DFT results

Compound  System  Theory  Remark  Result
gaseous LaI2  name: lanthanum diiodide  r²SCAN-D4//ωB97X-D3(BJ)  not checked against measurements; probably a little low, as the bonds to iodine come out too short  vertical electron affinity 1.22 eV; anion vertical detachment energy 1.55 eV
β-Si3N4  defect pair of B at the Si position and Ti at the Si position, charge -1, Cs symmetry, local vibrational mode: the 3rd highest of 3, mostly of atoms other than the defect's B, in a phonon gap  HSE06 at r²SCAN's lattice  its lab check passed, but had no case like this; may lie within the host's longitudinal optical band  harmonic wavenumber 773 cm-1
TiN  at the r2SCAN equilibrium geometry  LAK  -  ballistic conductance per area (across the (001) plane) 1.13 ×10¹⁵ S/m²; ballistic conductance per area (across the (110) plane) 1.26 ×10¹⁵ S/m²; ballistic conductance per area (across the (111) plane) 1.32 ×10¹⁵ S/m²
amorphous organosilicate dielectric (SiCOH) containing one -CH3 group per silicon atom (simulated as Si22C22O33H66)  reaction Si-CH3 + NH3 → Si-NH2 + CH4 of one molecule with one Si-CH3 bond, one site picked for a low-lying TS, d(Si–C) = 1.84 Å, attacked Si bound to 3 O + 1 C, leaving C to 3 H + 1 Si, ∠Si–C–X = 110°, 111°, 113°  PBE0-D3(BJ) on r²SCAN+rVV10 geometries  barely checked against measurements; the glass is a bond-switching model; probably about 0.2 eV too low, to judge by coupled cluster on molecules  transition-state energy (relative to the free gas and the empty glass) 2.03 eV; activation barrier (from the molecule's lowest state beside the bond) 2.15 eV
amorphous HfO2 with 6.7 OH per 100 Å² of surface  aniline adsorbed, surface cell area 1.19 nm², p = 10 Pa  transition-state theory on r²SCAN+rVV10  not checked against measurements; one patch of a glass that a learned potential made  log10 of the equilibrium fractional coverage by the intact molecule, ignoring reactions (250 °C) -1.6
perovskite SrHfO3  (111) film at 0% biaxial strain, space group Pnma, pseudocubic axes a ≤ b ≤ c  r²SCAN+rVV10  not checked against measurements  lattice constant a 4.070 Å; lattice constant b 4.080 Å; lattice constant c 4.080 Å; volume per formula unit 67.75 Å³; mean bond angle at the anions that join octahedra 157.5 degrees; largest deviation of a cell angle from 90° 0.1 degrees
the reaction C2H6* → 2 CH3* on Si-terminated C54-TiSi2(111)  -  harmonic transition-state theory on optB88-vdW//rev-vdW-DF2  the same calculation in rev-vdW-DF2 missed its lab check on barriers  log10 of the forward rate constant in s⁻¹ (200 °C) -14.0; log10 of the forward rate constant in s⁻¹ (300 °C) -9.4; log10 of the forward rate constant in s⁻¹ (400 °C) -6.1; log10 of the backward rate constant in s⁻¹ (300 °C, per site at unit coverages) -6.9; log10 of the reaction probability per collision from the gas (300 °C) -21.0
Sb substituting for one Rh atom at a depth of 4.3 Å in Al/Rh-terminated RhAl(110)  -  r²SCAN+rVV10 on rescaled rev-vdW-DF2 geometries  the same calculation in rev-vdW-DF2 missed its lab check on pure metals  substitution energy (Sb taken from gaseous SbH3 minus 3/2 H2, Rh returned to solid Rh) 4.04 eV
one Nb adatom on free-standing monolayer 1H-MoS2 with a 21.8° pentagon/heptagon tilt grain boundary (S-S bonded)  -  r²SCAN+rVV10  this method missed its lab check  binding energy (at its deepest site, against the free atom, positive if bound) 8.58 eV; energy relative to bulk Nb (at its deepest site) -1.82 eV; energy relative to an adatom on the pristine sheet (at its deepest site) -5.92 eV
amorphous mixed oxide of indium, gallium and zinc in the atomic proportions 4:1:1  O atom (neighbours Ga at 1.87 Å (which has 3 O), Zn at 2.00 Å (4 O), Ga at 2.03 Å (5 O), In at 2.25 Å (5 O); 2.85 Å from the defect) at an O vacancy (charge +1; the missing O was bonded to 1 In, 1 Ga and 2 Zn; nearest metals Ga at 1.8 Å, In at 2.3 Å, Zn at 2.3 Å, Zn at 2.5 Å and Zn at 3.4 Å)  DFT (r2SCAN)  not checked against measurements; a learned potential made the glass; it may ionize in a larger cell; this form is never the stable one in HSE06  isotropic ¹⁷O hyperfine coupling -46.4 MHz; principal ¹⁷O hyperfine value (smallest in size) -36.4 MHz; principal ¹⁷O hyperfine value (middle in size) -36.6 MHz; principal ¹⁷O hyperfine value (largest in size) -66.1 MHz
gas-phase dissociative ionization e⁻ + 2-C4F8 → CF3CFCCF3 + F⁺ + 2 e⁻  parent molecule: (E)-octafluoro-2-butene  r²SCAN-D4//ωB97X-D3(BJ)  -  thermochemical threshold energy at 0 K 22.45 eV
gaseous SO3  name: sulfur trioxide  ωB97X-D3(BJ)  -  Hirshfeld charge on the S atom 0.66 e; Hirshfeld charge on each O atom -0.22 e